Calculations on the reaction O-[C3H9Si]* + Ni(dmap)2 → O-Ni(dmap)* + [C3H9Si]dmap (Ni(dmap)2 = bis(1-dimethylamino-2-propoxo)nickel) at a full inhibitor layer of (dimethylamino)trimethylsilane (bound by SiMe3(NMe2) + H* → SiC3H9* + C2H7N; 0.7 per nm²) on SiOCH, modeled as methylated amorphous SiO2 with 2.8 Si-CH3 and 1.4 OH per nm² (lateral cell area: 1.45 nm²) with r2SCAN+rVV10 (remark: an unconfirmed saddle; one patch of a glass that a learned potential made; the slab may have a lower form) yield a reacting Si-O distance at the transition state (shorter of two) of 1.78 angstrom, a d_long(Si-O) of the reacting pairs at the TS of 2.22 angstrom, a reacting Ni-O distance at the transition state (shorter of two) of 1.94 angstrom, a d_long(Ni-O) of the reacting pairs at the TS of 2.82 angstrom and a transition-state Ni–N distance (reacting atoms) of 1.96 angstrom.